According to hybrid DFT (HSE06), monoclinic Tb3In5S12 (space group P21/m) has a static dielectric constant of 19.2.

At the HSEsol level, orthorhombic Al5As3S3 (space group Pmm2) shows a static dielectric constant of 8.6.